crystal  space group  theory  result
BaMg2PtSi  I4mm  r²SCAN  minimum Pt–Si interatomic distance 2.43 angstrom; minimum Mg–Pt interatomic distance 2.78 angstrom; minimum Ba–Si interatomic distance 3.44 angstrom
Lu2O2Se (lutetium oxyselenide)  P63/mmc  r²SCAN  minimum Lu–O interatomic distance 2.23 angstrom; minimum Lu–Se interatomic distance 2.91 angstrom
YTaO4 (yttrium orthotantalate)  Cmc21  r²SCAN  minimum Ta–O interatomic distance 1.87 angstrom; minimum Y–O interatomic distance 2.22 angstrom
Pd6AuIn  P-6m2  r²SCAN  nearest-neighbour Pd–Pd distance 2.78 angstrom; minimum Pd–Au interatomic distance 2.80 angstrom; minimum Pd–In interatomic distance 2.80 angstrom